Calculated properties

With a dielectric-dependent hybrid+SOC, we obtain for the PbTiO₃/NaSb₀.₅Ta₀.₅O₃ heterojunction grown on CaTiO₃(001) (remark: this method failed a lab check: barrier for electrons) an Ec(NaTa₀.₅Sb₀.₅O₃) - Ec(PbTiO₃) of 1.22 eV.
Calculations on the Zn₀.₅Hg₀.₅Se/Al₀.₃₁₂₅In₀.₆₈₇₅P heterojunction grown on InP(110) with HSE06+SOC (remark: this method failed a lab check: barrier for electrons) yield an Ec(In₀.₆₈₇₅Al₀.₃₁₂₅P) - Ec(Hg₀.₅Zn₀.₅Se) of 0.861 eV.
Calculations on the Ga₀.₂₅In₀.₇₅As/AlSb heterojunction grown on GaSb(110) with HSE06+SOC yield an Ec(AlSb) - Ec(In₀.₇₅Ga₀.₂₅As) of 1.48 eV, an Ev(In₀.₇₅Ga₀.₂₅As) - Ev(AlSb) of -0.166 eV, a calculated band gap of Ga0.25In0.75As of 0.117 eV and a calculated band gap of AlSb of 1.43 eV.
With HSE06+SOC, we obtain for the Ga₀.₁₂₅In₀.₈₇₅As/Al₀.₃₇₅In₀.₆₂₅P heterojunction grown on In₀.₆₂₅Al₀.₃₇₅As(001) an Ec(In₀.₆₂₅Al₀.₃₇₅P) - Ec(In₀.₈₇₅Ga₀.₁₂₅As) of 0.956 eV, an Ev(In₀.₈₇₅Ga₀.₁₂₅As) - Ev(In₀.₆₂₅Al₀.₃₇₅P) of 0.523 eV, a calculated band gap of Ga0.125In0.875As of 0.362 eV and a calculated band gap of Al0.375In0.625P of 1.84 eV.